DFT results

CuSnBi (P63mc); HSE06 hybrid DFT; atomic volume 25.0 Å^3/atom
Sr2CaLaIr (P4/mmm); r2SCAN meta-GGA; density of states within about 0.2 eV of the Fermi energy 0.697 states/eV per atom; intraband plasma frequency ω_p (isotropic average) 2.816 eV; basal-plane Drude plasma energy ħω_p 2.851 eV; c-axis unscreened plasma energy 2.747 eV; mean ρ_0 × λ over crystal directions 28.08 10⁻¹⁶ Ω m²; basal-plane resistivity scaling figure of merit (ρ_0λ) 26.92 10⁻¹⁶ Ω m²
Pb3Sn2S3Se2 (R3m), at p = 2 GPa; DFT-LDA; atomic volume 24.6 Å^3/atom
In2GaP3 (I-4m2), at p = 2 GPa; DFT-LDA; atomic volume 22.5 Å^3/atom
RbBa2TaO5 (Immm); r2SCAN meta-GGA; atomic volume 17.8 Å^3/atom
Sc6Pd3LiAg2 (Immm); r2SCAN meta-GGA; average distance from Li to its 8 nearest neighbors 2.896 angstrom
Rh3Ru (Pm-3m), on the lattice of Rh3Co; optB86b-vdW (remark: without LO-TO splitting); highest Γ-point phonon frequency 244 cm⁻¹
TiMoC2 (R3m); WC; density of states within about 0.2 eV of the Fermi energy 0.058 states/eV per atom
HfZrS3Se (Cm); r2SCAN+D3(BJ)-ATM; formation enthalpy -1.80 eV/atom
Na2YSbO4 (P2/m); r2SCAN meta-GGA; formation enthalpy -2.17 eV/atom
Ta2Mo2CN (Pm); optPBE-vdW; atomic volume 13.3 Å^3/atom
Ti2AlN (P63/mmc), -2% uniaxial strain along [1-100]; DFT-LDA; density of states within about 0.2 eV of the Fermi energy 0.440 states/eV per atom; strain energy 5.032 meV per atom; uniaxial stress σ (positive in tension) -6.420 GPa
Ca3Be2Cu2As4 (P-3m1); HSE06 hybrid DFT (remark: doubtful); computed smallest direct gap 1.232 eV
Al3As2Sb (Imm2); DFT (PBEsol) (remark: without LO-TO splitting); highest Γ-point phonon frequency 351 cm⁻¹
Ba3Y (Cmmm); DFT (PBEsol); density of states within about 0.2 eV of the Fermi energy 1.217 states/eV per atom; Fermi-surface average of v_F 2.511 10⁵ m/s; intraband plasma frequency ω_p (isotropic average) 2.296 eV; mean ρ_0 × λ over crystal directions 34.00 10⁻¹⁶ Ω m²
In2BiTe (R-3m); HSE06 hybrid DFT; density of states within about 0.2 eV of the Fermi energy 0.309 states/eV per atom; Fermi-surface average of v_F 10.98 10⁵ m/s; Hill shear modulus 18.57 GPa; VRH Young's modulus 49.33 GPa; single-crystal elastic constant C11 71.43 GPa; single-crystal elastic constant C12 32.90 GPa
CaHe2TiF6 (Fm-3m); PET-MAD-S 1.6 (machine-learned potential); longitudinal acoustic velocity (polycrystalline average) 6.091 km/s; aggregate shear-wave velocity V_S 3.258 km/s; θ_D from elastic constants 446.1 K
Ca5NbO6 (C2/m), uniaxial [100] strain of +2.4%; HSE06 hybrid DFT (remark: doubtful: this method may have relaxed the cell to another structure than the given one); density of states within about 0.4 eV of the Fermi energy 0.211 states/eV per atom
MoSe2 (R-3m); GFN1-xTB (tight binding) (remark: doubtful: it relaxed to a cell whose proportions differ from the given one's by over 8%); lowest optical phonon frequency at Γ (imaginary shown as negative) 99.69 cm⁻¹
Fe2Al3Ga (C2), biaxially strained by -1% in the (001) plane; HSE06 hybrid DFT; atomic volume 12.2 Å^3/atom
I8Br3Cl (P1); rVV10; computed band gap 0.91 eV
germanium disulphide (Fdd2); DD-RSH-CAM; computed band gap 4.63 eV; vs experimental value: GeS2 (phase not stated): band gap 3.4 eV
TlSrSCl (R3m); PET-OMat-S (machine-learned potential) (remark: without LO-TO splitting); highest Γ-point phonon frequency 217 cm⁻¹
Ba3SrNb2O9 (P-3m1), uniaxial [11-20] strain of +1%; DFT (PBEsol); strain energy 0.715 meV per atom; uniaxial stress σ (positive in tension) 1.476 GPa
tricopper diphosphide (P-4m2); DFT (PBEsol); atomic volume 13.4 Å^3/atom
Al5P2As2Sb (Imm2), at p = 6 GPa; r2SCAN meta-GGA; atomic volume 21.6 Å^3/atom
InAl4P5 (Imm2), [100], [001] shear strain component = +4.5%; TASK; computed smallest direct gap 2.295 eV
Zr3Pd4Sb4 (I-42m); DFT (PBEsol); bulk modulus B_0 115 GPa
NaGeO6I (P312), biaxially strained by -1% in the (0001) plane; DFT (PBEsol); atomic volume 12.6 Å^3/atom
CaAc2O4 (I4/mmm); r2SCAN meta-GGA; mass per unit volume 7.783 g/cm3; mean nearest-neighbour distance 2.245 angstrom; a-axis lattice constant 4.296 angstrom; unit cell dimension c 12.91 angstrom; average distance from the Ca site to its 4 nearest neighbors 2.148 angstrom
ScIn2AlN4 (Cmmm); HSE06 hybrid DFT; computed band gap 2.14 eV
CaAl2As2 (R-3m); r2SCAN-L; atomic volume 23.1 Å^3/atom